Relaxed structures from a DFT study of rock-salt MgO with 2 Be for Mg in 16 formula units; one quasi-random cell, (001) film at 0% biaxial strain

They can include metastable forms, forms that only their symmetry keeps from distorting, and reference structures, such as a clean host or a free molecule. Many lattices were held, and may come from another functional. Learned potentials proposed many of the starting structures, and made any amorphous part.

A crystal, started in the rock salt structure (2 Be, 14 Mg and 16 O atoms), loosely relaxed in PBEsol while clamped as a (001) film:
32
Lattice="4.2349 4.1584 4.167 4.1583 4.2057 -4.2038 -4.2398 4.2107 -4.2087" pbc="T T T"
Mg -0.144 6.387 -6.329
O 2.03 6.5 -6.288
Be 2.367 8.073 -5.972
O 2.044 8.387 -4.398
Mg 4.174 4.279 -4.171
O -2.122 4.363 -4.233
O -0.223 6.276 -4.18
Mg 2.035 6.288 -4.19
O 4.08 6.321 -4.224
Be -1.823 5.879 -3.78
Mg 4.193 6.265 -2.183
O 2.024 6.355 -2.151
O 4.168 8.429 -2.159
Mg 2.072 8.465 -2.158
Mg 0.052 2.091 -2.079
O -0.178 4.187 -2.09
Mg 2.056 4.178 -2.082
O 4.082 4.216 -2.122
Mg -0.023 6.341 -2.091
Mg 4.116 4.216 -0.082
O -0.014 6.339 -0.06
O 4.184 6.316 -0.079
Mg 6.283 6.293 -0.12
Mg 4.193 8.346 -0.078
O 6.24 8.408 -0.092
Mg 0.073 4.171 0.005
O 2.072 4.353 -0.029
Mg 2.085 6.382 -0.036
O 2.134 2.119 1.947
O 6.286 6.285 1.908
Mg 2.112 4.211 2.001
O 4.208 4.211 2.036

A crystal, started in the rock salt structure (BeMg7O8), relaxed in PBEsol while clamped as a (001) film:
{"group": "Cm", "cell": {"a": 8.398, "b": 11.777, "c": 7.275, "beta": 125.16}, "sites": [["Be", "2a", 0.3397, 0, 0.8569], ["Be", "2a", 0.4937, 0, 0.3304], ["Mg", "2a", 0.0027, 0, 0.2584], ["Mg", "2a", 0.2506, 0.5, 0.7554], ["Mg", "4b", 0.1209, 0.1226, 0.9904], ["Mg", "4b", 0.129, 0.3742, 0.0067], ["Mg", "4b", 0.2416, 0.2471, 0.7396], ["Mg", "4b", 0.3612, 0.1282, 0.5011], ["Mg", "4b", 0.3777, 0.3802, 0.4964], ["Mg", "4b", 0.4917, 0.2444, 0.2388], ["O", "2a", 0.2558, 0.5, 0.2475], ["O", "2a", 0.2645, 0, 0.2558], ["O", "2a", 0.4801, 0, 0.7591], ["O", "2a", 0.4886, 0.5, 0.7483], ["O", "4b", 0.1046, 0.3868, 0.4825], ["O", "4b", 0.1134, 0.1342, 0.4807], ["O", "4b", 0.2424, 0.249, 0.2412], ["O", "4b", 0.3661, 0.118, 0.9825], ["O", "4b", 0.3681, 0.3732, 0.9902], ["O", "4b", 0.4941, 0.251, 0.7433]]}
